DFT results

r2SCAN predicts that Sn at the Σ5 (210)[001] symmetric tilt grain boundary in fcc Ir (substituting for Ir, 6.05 solute atoms per nm²) has a shortest tin-iridium distance of 2.82 angstrom, a tin solute charge by Bader partitioning of 1.00 e and a solute-induced expansion normal to the boundary (relative to the clean boundary) of 0.35 angstrom.